Computed values

r2SCAN run on amorphous InGaZnO4, O atom (neighbours Ga at 1.84 Å (which has 4 O), In at 2.17 Å (6 O), In at 2.22 Å (6 O), In at 2.59 Å (6 O); 3.96 Å from the defect) at an O vacancy holding one H (charge +1; as H on metal; the missing O was bonded to 2 Ga and 1 Zn; nearest metals Zn at 2.2 Å, Ga at 2.2 Å, Ga at 2.4 Å, Zn at 2.8 Å and Ga at 3.2 Å) (remark: not checked against measurements; a learned potential made the glass; without the cell's charged background, about 0.2 eV higher per unit of positive charge; with the core hole its sign may differ) finished: initial-state O 1s binding-energy shift (relative to its element's mean in the defect-free film) = -0.03 eV, initial-state O 1s binding-energy shift (relative to the same atom without the defect) = 0.44 eV